monoclinic hafnium(IV) oxide [P2_1/c], arsenic substitutional on oxygen, at the O site with 3 Hf neighbors (average distance 2.08 Å), spin moment 0 μB in the +3 charge state and 1 μB in the +2 charge state, with the +3 charge state in a metastable structure; r2SCAN + one-dimensional multiphonon theory with HSE06 coupling (remark: it has rearranged away from the named sites; one charge is never the lowest (negative U); other routes probably dominate; depends on where the coupling is taken; such values missed their lab check badly, and real capture can be far faster); σ_n (direct multiphonon, 300 K, q = +3) 1.1e-16 cm²
HfZrO4 [Pc], vacancy of O, on the O site with 2 Hf + 2 Zr neighbours at a mean 2.19 Å, net spin 1 μB at charge +1 and 0 μB at charge 0, in a metastable form at charge +1; r2SCAN + one-dimensional multiphonon theory with HSE06 coupling (remark: other routes probably dominate; such values missed their lab check badly, and real capture can be far faster); σ_n (direct multiphonon, 300 K, q = +1) 4.1e-15 cm²
wurtzite gallium mononitride [P6_3mc], cobalt substitutional on gallium, N↑ − N↓ equivalent to 5 μB at q = +1 and 4 μB at q = 0; HSE06 + one-dimensional multiphonon theory (remark: such values missed their lab check badly, and real capture can be far faster); direct NMP hole capture cross section, 300 K, charge state 0 5.6e-18 cm²; direct NMP hole capture cross section, 150 K, charge state 0 6.4e-18 cm²; direct NMP hole capture cross section, 450 K, charge state 0 5.7e-18 cm²; nonradiative hole capture coefficient at 300 K, direct multiphonon emission, for a centre initially in charge state 0 5.6e-11 cm³/s; activation energy of the hole capture cross section near 300 K for charge state 0 0.00 eV
β-Si3N4 [P63/m], interstitial Ir, net spin 1 μB at charge 0 and 0 μB at charge -1; HSE06 + one-dimensional multiphonon theory (remark: the carrier changes its orbital on the way; from an extrapolated curve; other routes probably dominate; such values missed their lab check badly, and real capture can be far faster); direct NMP hole capture cross section, 300 K, charge state -1 4.7e-20 cm²; direct NMP hole capture cross section, 150 K, charge state -1 1.2e-20 cm²; direct NMP hole capture cross section, 450 K, charge state -1 2e-19 cm²; nonradiative hole capture coefficient at 300 K, direct multiphonon emission, for a centre initially in charge state -1 5.4e-13 cm³/s; activation energy of the hole capture cross section near 300 K for charge state -1 0.08 eV
3C-SiC [F-43m], Ni on Si's site, net spin 2 μB at charge 0 and 3 μB at charge -1; HSE06 + one-dimensional multiphonon theory (remark: from an extrapolated curve; other routes probably dominate; such values missed their lab check badly, and real capture can be far faster); direct NMP hole capture cross section, 300 K, charge state -1 2.3e-16 cm²; direct NMP hole capture cross section, 150 K, charge state -1 3.4e-16 cm²; direct NMP hole capture cross section, 450 K, charge state -1 2.5e-16 cm²; nonradiative hole capture coefficient at 300 K, direct multiphonon emission, for a centre initially in charge state -1 2e-09 cm³/s; activation energy of the hole capture cross section near 300 K for charge state -1 0.00 eV
monoclinic zirconium(IV) oxide, sulfur substitutional on oxygen, 3-fold Zr-coordinated O site, mean distance 2.09 Å, total magnetic moment 0 μB for q = +4 and 1 μB for q = +3; DD-r2SCAN + one-dimensional multiphonon theory with HSE06 coupling (remark: it has rearranged away from the named sites; one charge is never the lowest (negative U); a lower electronic state was found; one vibration describes it poorly; the carrier moves to other atoms on the way, and a lower barrier may exist; other routes probably dominate; depends on where the coupling is taken; such values missed their lab check badly, and real capture can be far faster); σ_n (direct multiphonon, 300 K, q = +4) 4.9e-20 cm²
InGaZnO4 [P2/m], interstitial H next to interstitial O, with its cations ordered, net spin 1 μB at charge 0 and 0 μB at charge -1; HSE06 + one-dimensional multiphonon theory (remark: one charge is never the lowest (negative U); such values missed their lab check badly, and real capture can be far faster); σ_n (direct multiphonon, 300 K, q = 0) 3.4e-15 cm²; σ_n (direct multiphonon, 150 K, q = 0) 5.9e-15 cm²; σ_n (direct multiphonon, 450 K, q = 0) 2.4e-15 cm²; direct multiphonon rate coefficient for electron capture at T = 300 K into the defect with initial charge q = 0 7.9e-08 cm³/s; local Arrhenius activation energy of the electron-capture cross-section σ_n at about 300 K, trap charge 0 before capture -0.02 eV
diamond cubic elemental silicon, antimony–vacancy pair, N↑ − N↓ equivalent to 0 μB at q = +1 and 1 μB at q = 0; HISS + one-dimensional multiphonon theory with HSE06 coupling (remark: the spin is unsure; such values missed their lab check badly, and real capture can be far faster); direct NMP hole capture cross section, 300 K, charge state 0 6.8e-15 cm²